A neutral Mo monovacancy in alpha-MoB<sub>2</sub> (supercell of 24 atoms) was studied in r2SCAN+rVV10 (remark: doubtful: the average over energy may be far from the value at the Fermi level itself, and can even change the other way), where its density of states within about 0.4 eV of the Fermi level equals 0.437 states/eV per atom. Within r2SCAN+SOC, SnLa<sub>3</sub>O<sub>2</sub> in I4/mmm is found to have a density of states within about 0.4 eV of the Fermi level of 0.400 states/eV per atom. Within r2SCAN meta-GGA, Ga-site Zn in GaRh<sub>5</sub>Mg<sub>2</sub>B<sub>2</sub> in P4/mbm (1 out of 4) is found to have a density of states within about 0.4 eV of the Fermi level of 0.282 states/eV per atom. A neutral P self-interstitial in La<sub>8</sub>AsP<sub>3</sub>Te<sub>4</sub> in R-3m (supercell of 32 atoms) was studied in optPBE-vdW, where its density of states within about 0.4 eV of the Fermi level equals 0.441 states/eV per atom. Within r2SCAN meta-GGA, P-site N in Sc<sub>2</sub>PAs in R-3m (1 out of 13) is found to have a density of states within about 0.4 eV of the Fermi level of 0.127 states/eV per atom. Within HSE06 hybrid DFT, Sb substituting for P (4-fold site) in Sr2Cu4GeP3 in P-4m2 (1 in 12) is found to have a density of states within about 0.4 eV of the Fermi level of 0.239 states/eV per atom. Within HSE06 hybrid DFT, Si-site Bi (6-fold site) in Ir<sub>6</sub>ScSi<sub>4</sub> in P-6m2 (1 out of 12) is found to have a density of states within about 0.4 eV of the Fermi level of 0.228 states/eV per atom. A neutral Yb-on-Bi antisite in YbPdBi in F-43m (24-atom cell) was studied in HSE06 hybrid DFT, where its density of states within about 0.4 eV of the Fermi level equals 0.819 states/eV per atom. Zn-site Ga in Zn<sub>2</sub>La<sub>13</sub> in P-1 (1 out of 4) was studied in r2SCAN meta-GGA, where its density of states within about 0.4 eV of the Fermi level equals 1.325 states/eV per atom. A neutral As self-interstitial in NiUAs<sub>2</sub> in P4/nmm (supercell of 32 atoms) was studied in DFT (PBEsol), where its density of states within about 0.4 eV of the Fermi level equals 1.492 states/eV per atom, its net spin moment of the cell equals 0.007 μB and its largest spin moment on one atom equals 1.628 μB. Within r2SCAN+SOC, Sc-site Ti in AgNi<sub>2</sub>Sc in P4/mmm (1 out of 8) is found to have a density of states within about 0.4 eV of the Fermi level of 0.579 states/eV per atom. A neutral Co vacancy (next to 1 Al, 4 Co and 7 Cu) in Co4Cu7Al in Cm (36-atom cell) was studied in optPBE-vdW, where its density of states within about 0.4 eV of the Fermi level equals 0.795 states/eV per atom, its spin polarisation near the Fermi level equals -52.57 %, its net spin moment of the cell equals 13.96 μB and its largest spin moment on one atom equals 1.423 μB. Within r2SCAN+SOC, a neutral In monovacancy in InZr<sub>4</sub>MgC<sub>2</sub> in P-6m2 (supercell of 32 atoms) is found to have a density of states within about 0.4 eV of the Fermi level of 0.558 states/eV per atom. Al substituting for Ge in Sn2GeSi9 in P3m1 (1 in 4) was studied in r2SCAN meta-GGA, where its density of states within about 0.4 eV of the Fermi level equals 0.086 states/eV per atom. Within SG4, Al<sub>3</sub>AuNi<sub>4</sub> in P4/mmm is found to have a density of states within about 0.4 eV of the Fermi level of 0.481 states/eV per atom. Within DFT (PBEsol), WTaGe in P31m is found to have a density of states within about 0.4 eV of the Fermi level of 0.404 states/eV per atom.